Calculated properties

Crystal; Symmetry; Case; Functional; Result
P-43m Cu₃VS₄ (110) grown on P-4m2 InGaSb₂ (100) [zincblende (110)]; -; -; r2SCAN+rVV10; "work of separation 0.53 J/m²; interface dipole 1.61 eV"
BaAgVS4; P21/m; holes; HSE06 with spin–orbit coupling; "highest power factor over relaxation time (600 K) 28 ×10¹⁰ W/(m K² s); highest power factor over relaxation time (900 K) 37 ×10¹⁰ W/(m K² s)"